triclinic C28H26N4NiS4 (space group P-1, No. 2) was studied in r²SCAN+rVV10, where its average N Bader charge equals -1.28 e, its average H Bader charge equals 0.06 e, its average Ni Bader charge equals 0.55 e, its average C Bader charge equals 0.12 e and its average S Bader charge equals -0.08 e.
Within r²SCAN+rVV10, orthorhombic C6H14Cl4N4 (space group Pnnm, No. 58) is found to have an average C Bader charge of 0.26 e, an average H Bader charge of 0.44 e, an average N Bader charge of -1.19 e and an average Cl Bader charge of -0.75 e.
Within r²SCAN+U, manganoblödite (Na2Mn(SO4)2·4H2O) is found to have an average Na Bader charge of 0.91 e, an average Mn Bader charge of 1.62 e, an average H Bader charge of 0.64 e, an average S Bader charge of 4.06 e and an average O Bader charge of -1.39 e.
triclinic Li12Mo5O17 (space group P-1, No. 2) was studied in r²SCAN+U, where its average Li Bader charge equals 0.90 e, its average Mo Bader charge equals 2.39 e and its average O Bader charge equals -1.34 e.
EuNiAl9 (space group P63/mmc) was studied in DFT (r2SCAN), where its average Eu Bader charge equals 1.23 e, its average Ni Bader charge equals -4.29 e and its average Al Bader charge equals 0.34 e.
Within r²SCAN+U+rVV10, tetragonal Cs2MnBr2Cl4 (space group I4/mmm, No. 139) is found to have an average Cs Bader charge of 0.86 e, an average Mn Bader charge of 1.59 e, an average Br Bader charge of -0.49 e and an average Cl Bader charge of -0.59 e.
hexagonal SrBe3O4 (space group P-62c, No. 190) was studied in DFT (r2SCAN), where its average Sr Bader charge equals 1.62 e, its average Be Bader charge equals 1.75 e and its average O Bader charge equals -1.72 e.
Within DFT (r2SCAN), SrNi4P3 (space group P4/mmm) is found to have an average Sr Bader charge of 1.43 e, an average Ni Bader charge of 0.16 e and an average P Bader charge of -0.69 e.